CsCl-type NiAl Σ3 (112)[1-10] symmetric tilt boundary with Ru replacing Al, solute coverage 1.24 atoms/nm² | RPBE (remark: not checked against measurements; a lower, rearranged form isn't counted) | segregation energy from the same sort of site in bulk NiAl (negative if bound) (most stable site) -0.48 eV